crystal, symmetry, system, functional, result
CuAu, P4/mmm, "(100) surface, L10 structure, 16.1 Å slab, relaxed in the 1×1 cell, cut between atomic planes 2.01 Å apart, with Cu and Au outermost on both sides, for the Cu atom 1.99 Å below the outermost atom", DFT-r2SCAN, outward displacement from the bulk site 0.02 Å; lateral displacement from the bulk site 0.00 Å; Bader charge 0.37 e; shortest Cu-Au distance 2.677 Å
PdCu, Pm-3m, "(111) face, 15.5 Å slab, relaxed in the 1×1 cell, cut between atomic planes 0.86 Å apart, with Cu outermost on one side and Pd on the other, on the side cut with Pd outermost, for the Pd atom 1.52 Å below the outermost atom", DFT-r2SCAN, outward displacement from the bulk site 0.08 Å; lateral displacement from the bulk site 0.00 Å; Bader charge -0.21 e; shortest Pd-Cu distance 2.543 Å
ruthenium dioxide, P4_2/mnm, "(001) face, rutile-type structure, 15.5 Å slab, relaxed in the 1×1 cell, cut between atomic planes 1.55 Å apart, with Ru and O outermost on both sides, for the Ru atom 1.36 Å below the outermost atom", DFT-r2SCAN, outward displacement from the bulk site 0.11 Å; lateral displacement from the bulk site 0.00 Å; Bader charge 1.85 e; shortest Ru-O distance 1.912 Å
titanium nitride, Fm-3m, "close-packed A-type ledge, whose riser is a square microfacet, on the (111) face (titanium termination), unreconstructed, one layer high, from the vicinal (223) surface with terraces 12.0 Å wide, second lowest-energy edge termination in PBEsol at midway chemical potentials, whose least coordinated atom is Ti with 3 neighbours, with 0.33 more N atoms per period than the crystal and its terraces would have, for the N atom with 5 neighbours within 2.53 Å", DFT-PBEsol, outward displacement from the bulk site (normal to the vicinal surface) 0.07 Å; mean change in its bond lengths from the bulk -1.5 %
Co, P63/mmc, "step along [-12-10] (that of faces tilted towards (0001)) on the (10-11) surface, unreconstructed, terrace ending in a close pair of planes, one layer high, from the vicinal (30-34) surface with terraces 14.5 Å wide, lowest-energy edge termination in PBEsol, whose least coordinated atom is Co with 7 neighbours, for the Co atom with 7 neighbours within 2.92 Å", DFT-PBEsol, outward displacement from the bulk site (normal to the vicinal surface) -0.10 Å; mean change in its bond lengths from the bulk -1.9 %; centre of its occupied d states (relative to the Fermi level) -2.03 eV; atomic magnetic moment 1.83 μB